Simulation summary

BaSeS₃ [P2₁/m], (100) surface plane, slab thickness = 5.4 Å by PET-OMat-S (machine-learned potential) => surface energy 0.19 J/m²
low quartz (silicon dioxide), (0001) surface plane, slab thickness = 11.0 Å by r2SCAN+D4 (remark: doubtful: it includes the strain energy of another functional's geometry) => surface energy 2.58 J/m² [measured: SiO2 (quartz, P3121): mean surface energy = 0.78 J/m² (powder)]
Ga₃AlAs₄ [P3m1], (112̄0) surface plane, slab thickness = 4.1 Å by DFT (PBEsol) (remark: doubtful: it includes the strain energy of another functional's geometry) => surface energy 0.58 J/m²
Sn₃SeTe₂ [P3̄m1], (101̄0) surface plane, slab thickness = 11.4 Å by PET-OMAD-S (machine-learned potential) => surface energy 0.44 J/m²
CrN (chromium mononitride) [P6̄m2], (112̄0) surface plane, slab thickness = 7.9 Å by DFT (PBEsol) (remark: doubtful) => surface energy 3.04 J/m²
MgSnO3 [C2/m], (001) surface, 6.0 Å film by DFT (PBEsol) => surface energy 0.90 J/m²
In2GaN2As [Imm2], (010) surface, 7.5 Å film by DFT (PBEsol) => surface energy 0.87 J/m²
YLuN₂ [P4/mmm], (110) surface plane, slab thickness = 4.7 Å by DFT-LDA => surface energy 1.28 J/m²
PdPt₂Ni [Pmmm], (110) surface plane, slab thickness = 8.9 Å by DFT (PBEsol) (remark: doubtful: it includes the strain energy of another functional's geometry) => surface energy 1.89 J/m²
Ti₂Mo₂CN [I4̄m2], (100) surface plane, slab thickness = 4.2 Å by vdW-DF-C09 (remark: doubtful: it includes the strain energy of another functional's geometry) => surface energy 2.40 J/m²
HfTi₃ [Pmmm], (110) surface plane, slab thickness = 9.7 Å by PET-MAD-S 1.6 (machine-learned potential) (remark: doubtful: the cells may differ in a second way, such as a distortion that only some of them made, so their differences needn't come from the stated change) => surface energy 1.83 J/m²
WMo [Cmmm], (010) surface plane, slab thickness = 11.1 Å by SevenNet-0 (machine-learned potential) => surface energy 3.01 J/m²
Ir₂Cu [I4/mcm], (101) surface plane, slab thickness = 7.1 Å by RPBE (remark: doubtful: it includes the strain energy of another functional's geometry) => surface energy 0.66 J/m²
InGa2As3 [P3m1], (11-20) surface, 8.4 Å film by DFT (PBE) => surface energy 0.47 J/m²
alpha-cristobalite-like carbon dioxide [P4₁2₁2], (001) surface plane, slab thickness = 9.9 Å by DFT (r2SCAN) => surface energy -0.51 J/m²
CdZnS₂ [R3m], (112̄0) surface plane, slab thickness = 3.9 Å by PET-OMAD-S (machine-learned potential) => surface energy 0.35 J/m²
ThCd₂ [P6/mmm], (112̄0) surface plane, slab thickness = 15.1 Å by PET-MAD-S 1.6 (machine-learned potential) => surface energy 1.15 J/m²
titania-II, (010) surface plane, slab thickness = 11.0 Å by DFT (PBEsol) => surface energy 1.01 J/m² [measured: TiO2 (rutile, P42/mnm): mean surface energy = 2.2 J/m² (surface enthalpy)]
vacancy-ordered double perovskite rubidium hexachlorotitanate(IV) [Fm3̄m], (111) surface plane, slab thickness = 17.7 Å by DFT (PBE) => surface energy 0.06 J/m²
Sc₂Ta₂GaAs [F222], (110) surface plane, slab thickness = 9.1 Å by PET-OMAD-S (machine-learned potential) => surface energy 1.77 J/m²
Ga₃Al₂Sb₅ [Imm2], (100) surface plane, slab thickness = 8.7 Å by PET-OMAD-S (machine-learned potential) => surface energy 0.55 J/m²
Ni₂GeSi [Pmn2₁], (010) surface plane, slab thickness = 5.3 Å by DFT (PBE) => surface energy 1.58 J/m²
Ru2Al3 [I4/mmm], (001) surface, 7.1 Å film by DFT (PBEsol) => surface energy 1.51 J/m²
Fe (elemental iron) [Fm3̄m], (111) surface plane, slab thickness = 11.8 Å by DFT-LDA (remark: doubtful) => surface energy 3.47 J/m² [measured: Fe (α (bcc), Im-3m): mean surface energy = 2.2 J/m²]
CoNiSi [F-43m], (110) surface, 5.7 Å film by DFT (PBE) => surface energy 1.64 J/m²
LiCaP [P6̄2m], (101̄0) surface plane, slab thickness = 18.0 Å by PET-MAD-S 1.6+D3(BJ) (machine-learned potential) => surface energy 1.30 J/m²
Ga4AlP5 [Imm2], (100) surface, 7.8 Å film by SCAN (remark: doubtful: it includes the strain energy of another functional's geometry) => surface energy 0.94 J/m²
cubic cobalt monogermanide, (001) surface plane, slab thickness = 9.3 Å by DFT (PBEsol) (remark: doubtful: it includes the strain energy of another functional's geometry) => surface energy 1.63 J/m²
chalcopyrite cadmium germanium diphosphide [I4̄2d], (110) surface plane, slab thickness = 6.1 Å by revPBE (remark: doubtful: it includes the strain energy of another functional's geometry) => surface energy 0.54 J/m²
alpha′-CoFe, (110) surface plane, slab thickness = 9.9 Å by DFT (PBE) (remark: doubtful: it includes the strain energy of another functional's geometry) => surface energy 2.53 J/m²
Ti (titanium) [Fm3̄m], (001) surface plane, slab thickness = 10.3 Å by DFT (PBE) => surface energy 1.59 J/m² [measured: Ti (phase not stated): mean surface energy = 1.69 J/m² (solid-vapor, at the melting point)]
InGaSb2 [P3m1], (11-20) surface, 4.5 Å film by DFT (PBEsol) => surface energy 0.38 J/m²